First-principles data

Crystal & Space group & Method & Remark & ΔE$_{f}$ [eV per atom] \\
\hline
ordered Ba$_{0.5}$Ca$_{0.5}$ZrO$_{3}$ & P4/mmm & DFT-LDA & doubtful: it includes the strain energy of another functional's geometry & -3.60 \\